Calculated properties

monoclinic ScCs₃S₃ (C2/m, monoclinic) by r²SCAN+rVV10 → electron density of states mass 1.7 m_e, effective density of conduction states at 300 K 5.5e+19 per cm³, distance to the next conduction band 0.52 eV, hole mass 3.4 m_e, hole density of states mass 4.8 m_e, effective density of valence states at 300 K 2.6e+20 per cm³
monoclinic MnNaBr₄ (C2/c, monoclinic) by r²SCAN+U+rVV10 → formation energy -1.2 eV per atom
tetragonal Sn₇ZnBa₂ (P4̄m2, tetragonal) by r2SCAN → unscreened plasma energy of free electrons 4.66 eV, least unscreened plasma energy over polarisations 1.20 eV, lowest plasmon 11.07 eV, plasmonic quality −ε1/ε2 at 633 nm 0.15, sunlight absorbed by an opaque piece 36 %, daylight through a 10 nm film 22 %
monoclinic CrHgTeO₆ (C2/c, monoclinic) by HSE06 → calculated band gap 2.9 eV